Computed values

harmonic transition-state theory on optB88-vdW//rev-vdW-DF2 run on reaction Al(iPr-amd)I2* → Al(iPr-amd)I* + I* on Al-terminated θ-CuAl2(001), iPr-amd: N,N'-diisopropylacetamidinate (remark: the same calculation in rev-vdW-DF2 missed its lab check on barriers) finished: log10 of the forward rate constant in s⁻¹ (200 °C) = 11.7, log10 of the forward rate constant in s⁻¹ (300 °C) = 11.8, log10 of the forward rate constant in s⁻¹ (400 °C) = 11.9, log10 of the backward rate constant in s⁻¹ (300 °C, per site at unit coverages) = 7.5, log10 of the reaction probability per collision from the gas (300 °C) = 0.0
HSE06 on r²SCAN geometries run on amorphous Ga-Zn-O with Ga:Zn = 1:1, Zn atom (bonded to 4 O; 2.81 Å from the defect) at an O vacancy holding two H (charge +2; as one H on metal and a hydroxyl; the missing O was bonded to 2 Ga and 1 Zn; nearest metals Ga at 1.7 Å, Ga at 2.1 Å, Zn at 2.2 Å, Zn at 3.3 Å and Zn at 3.5 Å) (remark: such values missed their lab check; a learned potential made the glass) finished: quadrupole coupling C_Q of ⁶⁷Zn = 31.5 MHz
scalar-relativistic r²SCAN run on free pair of neutral strontium and osmium atoms, energies in the center-of-mass system, classical scattering by the repulsive branch of the lowest state identified (remark: not checked against measurements) finished: momentum-transfer cross section (at 100 eV) = 4.87 Å², momentum-transfer cross section (at 300 eV) = 3.24 Å², momentum-transfer cross section (at 1000 eV) = 1.88 Å², momentum-transfer cross section (at 3000 eV) = 1.04 Å²
LAK ΔSCF on r²SCAN geometries run on amorphous InGaZnO_x (In/Ga/Zn molar ratio 2/1/1), O atom (neighbours Ga at 1.86 Å (which has 4 O), Zn at 1.92 Å (4 O), In at 2.14 Å (6 O)), pristine structure from quench run 6 (remark: not checked against measurements; a learned potential made the glass) finished: core-level O 1s binding-energy shift (relative to its element's mean in the defect-free film) = -0.05 eV
PBEsol run on otherwise H-terminated Ge(110), band of the umbrella of GeH3 bonded to Ge (one mode per cell) at the reacting site after the step GeH4(g) → GeH3* + H* (at two bonded surface atoms (bare Ge and bare Ge)), cell area 1.4 nm² (remark: the product may have lower forms) finished: harmonic wavenumber = 726 cm-1
PBEsol on HSE06 geometries run on monoclinic zirconium(IV) oxide (#14), complex of a missing O atom and substitutional Cl on the O site (v(O)–Cl(O)), charge -2, spin 1/2, on the O site with 4 Zr at a mean 2.21 Å and the O site with 3 Zr at a mean 2.09 Å, about C1 symmetry, nucleus: Zr with 5 O at 2.13 to 2.45 Å and 1 Cl at 2.41 Å, 3.19 Å from the atom with the most spin (remark: hardly checked against measurements for such a metal; much of the isotropic part may be the PAW potential's error; the isotropic part is numerically unsure by about 3 MHz; the orbital term is left out, and may be large; the isotropic part lacks core polarization) finished: isotropic ⁹¹Zr hyperfine coupling a = -7.00 MHz
ωB97M-V//PBE0-D3(BJ) run on the gas-phase reaction SnMe → Sn + Me (remark: spin-orbit coupling is treated only roughly) finished: bond dissociation enthalpy at 298 K = 209.9 kJ/mol, Gibbs energy of reaction at 298 K and 1 bar = 180 kJ/mol, Gibbs energy of reaction at 500 K and 1 bar = 160 kJ/mol, Gibbs energy of reaction at 700 K and 1 bar = 139 kJ/mol
r2SCAN run on HfO2 (Pbcn, SG 60) with aluminum at 6.25% of cation sites, charge neutrality being kept by oxygen vacancies at 1.56% of oxygen sites, in-plane lattice fixed to the polar phase's (001) plane at -3% biaxial strain, most stable orientation of this phase, one Hf30Al2O63 special quasirandom structure (remark: not checked against measurements) finished: shortest edge of the pseudocubic cell = 4.860 Å, middle edge of the pseudocubic cell = 5.086 Å, longest edge of the pseudocubic cell = 5.759 Å
optB88-vdW//rev-vdW-DF2 run on SiH3/Cu(111) (remark: the same calculation in rev-vdW-DF2 missed its lab check) finished: formation energy (against SiH4(g) and H2(g)) = -0.46 eV
r2SCAN run on Ga2O3 in the amorphous phase, O atom (neighbours Ga at 1.90 Å (which has 4 O), Ga at 1.92 Å (4 O), Ga at 1.97 Å (5 O); 2.55 Å from the defect) at an O vacancy (charge +1; the missing O was bonded to 3 Ga; nearest metals Ga at 1.7 Å, Ga at 1.9 Å, Ga at 2.1 Å, Ga at 3.0 Å and Ga at 3.5 Å) (remark: not checked against measurements; a learned potential made the glass; this form is never the stable one in HSE06) finished: isotropic ¹⁷O hyperfine coupling = -87.0 MHz, principal ¹⁷O hyperfine value (smallest in size) = -78.0 MHz, principal ¹⁷O hyperfine value (middle in size) = -79.0 MHz, principal ¹⁷O hyperfine value (largest in size) = -104 MHz
transition-state theory on rev-vdW-DF2//r²SCAN+rVV10 run on bare W(110) slab, reaction HfCl4 → HfCl3* + Cl*, 1.13 nm² surface unit cell, gas-phase pressure of 10 Pa (remark: this method missed its lab check on sticking probabilities; other bonds change too) finished: log10 of the reverse rate constant in s⁻¹ (250 °C) = 12.2
LAK on r²SCAN geometries run on amorphous Ga-Zn oxide (Ga:Zn = 1:5), H atom (neighbours Zn at 1.60 Å (which has 3 O), Zn at 1.86 Å (4 O); nearest O at 2.54 and 2.59 Å) at an O vacancy holding one H (charge 0; as H on metal; the missing O was bonded to 4 Zn; nearest metals Zn at 1.9 Å, Zn at 1.9 Å, Zn at 1.9 Å, Zn at 2.7 Å and Zn at 2.9 Å) (remark: a learned potential made the glass; it may ionize in a larger cell; this form is never the stable one in HSE06) finished: net s spin on the atom (in its PAW sphere) = 0.021 electrons
BEEF-vdW on rescaled rev-vdW-DF2 geometries run on Mo in place of one Ni atom 4.2 Å below the Al/Ni-terminated NiAl(110) surface (remark: the same calculation in rev-vdW-DF2 missed its lab check on pure metals) finished: substitution energy (Mo taken from solid Mo, Ni returned to ferromagnetic solid Ni) = 1.66 eV
r²SCAN on r²SCAN+rVV10 geometries run on adsorbate-free Si(100) with buckled Si-Si dimers in a p(2×2) arrangement, reacted H2S (split into SH (on Si) and H (on Si)), areal coverage of 0.85 per square nanometer (remark: other products may be lower) finished: shift of the vacuum level by the adsorbate (relative to the adsorbate-free surface) = 0.06 eV
LDA run on planar-constrained hexagonal h-AlN with 8.33% of the cations replaced by La, in-plane lattice fixed to that of wurtzite (0001) at +3% biaxial strain, one Al44La4N48 special quasirandom structure (remark: not checked against measurements) finished: energy relative to the wurtzite film = 229.9 meV per formula unit
r2SCAN run on InGaZnO4 in the amorphous phase, 13 O atoms (those within 4 Å of the defect) at an O vacancy (charge 0; the missing O was bonded to 1 Ga and 3 Zn; nearest metals Ga at 1.5 Å, Zn at 1.5 Å, Zn at 2.6 Å, Zn at 2.7 Å and Ga at 3.6 Å) (remark: not checked against measurements; a learned potential made the glass) finished: mean initial-state O 1s binding-energy shift (relative to the same atoms without the defect) = -0.03 eV
rev-vdW-DF2 run on adsorbate layer of NH2 on Al3Ta(110) with Al termination, surface cell area 1.4 nm² (remark: not checked against measurements; the surface itself rearranges; at best metastable in rev-vdW-DF2; may be far too high, as forms that rebuild the surface were set aside) finished: mean formation energy per adsorbate (15.8 per nm², against NH3(g) and H2(g)) = -0.29 eV
r²SCAN+rVV10 run on CHF3 adsorbed on fluorinated rutile TiO2(110), with 5.2 terminal F and 5.2 bridging F per nm², coverage 0.87 per nm², intact (remark: not checked against measurements; depends on the slab's thickness; the surface is metastable, as it has a lower form) finished: adsorption energy (negative if bound) = -0.27 eV
transition-state theory on r²SCAN+rVV10 (no better than guessing on published processes) run on bare Si(100), with buckled dimers (p(2×2)) versus amorphous Si2N2O with 1.7 NH2, 3.4 OH and 3.4 NH per nm², initial uptake of Ge2H6 with no inhibitor, precursor at 10 Pa (remark: this method missed its lab check on sticking probabilities; first steps on ideal surfaces, not a film's selectivity; one patch of a glass that a learned potential made; the slab has a lower form; this approach missed its lab check on selectivity; uptake on Si2N2O is rough) finished: log10 of the uptake rate on bare Si over that on Si2N2O (400 °C) = 14.2, log10 of the uptake rate on bare Si over that on Si2N2O (500 °C) = 12.7
LAK on r²SCAN geometries run on amorphous In-Ga-Zn oxide (In:Ga:Zn = 2:1:3), In atom (neighbours O at 2.11, 2.17, 2.18, 2.19, 2.21 and 2.23 Å; nearest metal Zn at 2.88 Å; 3.48 Å from the defect) at an O vacancy holding one H (charge 0; as H on metal; the missing O was bonded to 2 In and 2 Zn; nearest metals Zn at 1.9 Å, In at 2.0 Å, Zn at 2.0 Å, In at 2.5 Å and In at 3.5 Å) (remark: not checked against measurements; a learned potential made the glass; it may ionize in a larger cell; the isotropic part lacks core polarization; this form is never the stable one in HSE06) finished: isotropic ¹¹⁵In hyperfine coupling = 48.2 MHz, principal ¹¹⁵In hyperfine value (smallest in size) = 46.9 MHz, principal ¹¹⁵In hyperfine value (middle in size) = 47.6 MHz, principal ¹¹⁵In hyperfine value (largest in size) = 50.0 MHz
PBEsol + non-self-consistent spin-orbit coupling on rescaled r²SCAN geometries run on molybdenum (Mo) (#229), isolated 0.73 nm thick (111) slab, number of atomic layers: 8, T: 300 K, transport axis: [1-21] (remark: not checked against measurements) finished: ballistic conductance per width (Fermi level shifted by -0.2 eV) = 6.89 G₀/nm, ballistic conductance per width (Fermi level shifted by -0.1 eV) = 7.10 G₀/nm, ballistic conductance per width (Fermi level shifted by +0.1 eV) = 4.49 G₀/nm, ballistic conductance per width (Fermi level shifted by +0.2 eV) = 4.52 G₀/nm
r2SCAN run on wurtzite aluminium nitride, substitutional Na on the Al site (Na(Al)), charge-state-specific ground-state geometry (remark: not checked against measurements) finished: transition level above valence band (-1/-2) = 1.39 eV, pressure coefficient of the transition level's height above the valence band (-1/-2) = 3 meV/GPa, pressure coefficient of the transition level's depth below the conduction band (-1/-2) = 39 meV/GPa
harmonic transition-state theory on optB88-vdW//rev-vdW-DF2 run on elementary step CHCHCCH* + * → CHCHC* + CH* on Rh(211) (remark: the same calculation in rev-vdW-DF2 missed its lab check on barriers) finished: log10 of the forward rate constant in s⁻¹ (200 °C) = 6.3, log10 of the forward rate constant in s⁻¹ (300 °C) = 7.4, log10 of the forward rate constant in s⁻¹ (400 °C) = 8.2, log10 of the backward rate constant in s⁻¹ (300 °C, per site at unit coverages) = 2.4
scalar-relativistic ωB97M-V run on free pair of neutral strontium and molybdenum atoms, unrestricted formalism, lowest electronic state obtained (remark: unlike r2SCAN's) finished: net number of unpaired spins (2.6 Å apart) = 6
r²SCAN-D4//ωB97X-D3(BJ) run on gas-phase electron-impact dissociative ionization (InI3)2 + e⁻ → InI3⁺ + InI3 + 2e⁻ (remark: not checked against measurements) finished: thermochemical threshold energy at 0 K = 10.00 eV
r²SCAN + SOC run on Laves phase CsBi2 (Fd-3m), r2SCAN structure (remark: without dispersion, so weakly bound layers or chains may lie too far apart) finished: ballistic conductance per area (across the (001) plane) = 0.330 ×10¹⁵ S/m², ballistic conductance per area (across the (110) plane) = 0.334 ×10¹⁵ S/m², ballistic conductance per area (across the (111) plane) = 0.316 ×10¹⁵ S/m²
HSE06 run on theta-aluminum(III) oxide, missing Al atom (v(Al)), charge +1, spin 1, on the Al site with 4 O at a mean 1.77 Å, about C1 symmetry, nucleus: O with 4 Al at 1.81 to 2.03 Å, 2.65 Å from the atom with the most spin (remark: the state is in doubt) finished: net p spin on the atom (in its PAW sphere) = 0.024 electrons
HSE06 ΔSCF on r²SCAN+rVV10 geometries run on α-cristobalite SiO2(101) with 4.9 single silanols per nm², surface O atom (bonded to Si, and to Si of the adsorbate; level with the adsorbate-free surface's top heavy atom) beside the adsorbed product of the step O-SiMe2(NMe2)* + O3 → O-SiMe(NMe2)(CH2-OOOH)* (earlier: SiMe2(NMe2)2 binds at O-H and loses NMe2 as HNMe2), coverage 0.61 per nm² (remark: its lab check passed, but had no case like this; the product may have lower forms) finished: core-level O 1s binding energy (from the vacuum level of the adsorbate-free surface, calibrated to one measured line) = 537.76 eV, core-level O 1s binding-energy shift (relative to the substrate's own line) = -0.19 eV
transition-state theory on r²SCAN+rVV10 run on clean C54-TiSi2(001), tetraisopropoxohafnium adsorbed, 1.57 nm² surface unit cell, gas-phase pressure of 10 Pa (remark: not checked against measurements; includes a rearrangement of the surface; the slab has a lower form) finished: log10 of the equilibrium fractional coverage by the intact molecule, ignoring reactions (250 °C) = 0.0
r²SCAN+rVV10 run on an O vacancy near the interface of amorphous HfO2 on monolayer MoS2, 4.2 Å into the amorphous HfO2 from interface 1, at a site bonded to 3 Hf (remark: one site in one model; one charge is only metastable; a lower structure may be missing; the same calculation in HSE06 missed its lab check) finished: transition level above valence band of monolayer MoS2 (+2/+1) = 2.32 eV, transition level above valence band of monolayer MoS2 (+2/0) = 2.33 eV
optB86b-vdW run on antiparallel bilayer van der Waals heterostructure of SnS2 on HfS2 switching from the AbC AcB to the AbC BaC state by sliding, stacking notation starts at the bottom, capitals mark anions, common in-plane lattice imposed on the layers (remark: not checked against measurements) finished: lattice constant = 3.640 Å, change in the electrostatic potential step (vacuum above minus below) = -65.0 mV, switchable 2D polarization (half the magnitude of the change in the vertical dipole per area) = 0.288 pC/m
r²SCAN-D4//ωB97X-D3(BJ) run on TaF2Cl + Cl⁻ channel of DEA to gaseous TaF2Cl2 (remark: not checked against measurements) finished: thermochemical threshold energy at 0 K = 0.85 eV